DFT results

Crystal & Case & Functional & Remark & Result \\
\hline
α-cristobalite SiO$_{2}$(101) with a single-silanol density of 4.9 nm⁻² & reaction O-H* + Si(OMe)4 + NH3 → O-Si(OMe)3* + MeOH + NH3 (first ligand exchange), slab area 1.63 nm² per cell & r²SCAN+rVV10 & - & newly formed Si–O bond distance in the final state 1.62 Å \\
β-Si$_{3}$N$_{4}$(0001) with NH$_{2}$ at 6.0 × 10¹⁴ cm⁻² and NH at 6.0 × 10¹⁴ cm⁻² & reaction NH2* + H2O2 → OOH* + NH3 (surface group's replacement), slab area 1.50 nm² per cell & r²SCAN+rVV10 & - & newly formed Si–O bond distance in the final state 1.70 Å \\
I/Si(100)-(2×1) with I-Si-Si-I dimers & etch step (*Si)2(*SiI)SiI + H2O(g) → (*Si)2(*SiI)Si(OH) + HI(g) (H2O replacing I), supercell cross-section 1.18 nm² & r²SCAN+rVV10 & includes the strain of a crowded layer & newly formed Si–O bond distance in the product state 1.64 Å \\
hydroxylated wurtzite ZnO(10$\bar{1}$0) with 3.0 terminal OH, 3.0 bridging OH and 3.0 H$_{2}$O per nm² & reaction O-H* + SiH3(NiPr2) → O-SiH3* + HNiPr2 (first ligand exchange), periodic surface cell, 1.34 nm² & r²SCAN+rVV10 & - & new Si-O bond length in the product 1.76 Å \\